First-principles data

Mg3Hg2ZnS6 (#156); r2SCAN; hole effective mass mh* harmonically averaged over directions: 0.428 m₀